Computed values

When ordered Mg₀.₂₅Cd₀.₇₅Te (P4̄3m) is calculated with MACE-MPA-0 (machine-learned potential), the formation enthalpy is -0.59 eV/atom.

We ran DFT-PBEsol on Ga2 Mg1 N4 Sn1 (I4̄2m) and found that its C13 is 127.6 GPa, its C33 is 223.1 GPa, its C44 is 114.3 GPa, its ν (Hill average) is 0.286, its polycrystalline longitudinal sound velocity is 6.819 km s⁻¹ and its polycrystalline shear wave velocity is 3.730 km s⁻¹.

We ran DFT-PBEsol on Ag1 Sc1 Zn2 (F4̄3m) and found that its elastic Debye temperature θD is 263.6 K.

We ran ωB97X on CaAl2Te4 (P4/nbm) and found that its calculated VBM–CBM gap is 6.12 eV.

When ordered Al₀.₆₂₅In₀.₃₇₅ (Amm2) is calculated with DFT-HSE06, the DOS near EF (about ±0.4 eV) is 0.382 states/eV per atom and the ω_max(Γ) of the simulation cell is 314.3 cm⁻¹.

When La1 O4 Ta1 (I4₁/a) is calculated with DFT (LDA) (remark: doubtful: it includes the strain energy of another functional's geometry), the formation enthalpy is -3.58 eV/atom.

We ran DFT-r2SCAN on Nb2 W5 (R3̄m) ((0001) in-plane biaxial strain of -0.5%) (remark: without LO-TO splitting) and found that its highest optical phonon frequency at Γ is 245 cm⁻¹.

We ran DFT-r2SCAN on Sr2V2O7 (C2/m) and found that its mean bond length between the Sr site and its 6 nearest neighbours is 2.510 Å.